DFT results

Compound & Space group & Functional & Remark & Calculated electronic band gap [eV] \\
\hline
NaPrCr2O8 & I-4m2 & HSE06 & 4f levels left out & 3.63 \\
Cd$_{2}$Sn$_{2}$Sb$_{3}$As & C2 & GW (G0W0 from HSE06) & - & 0.12 \\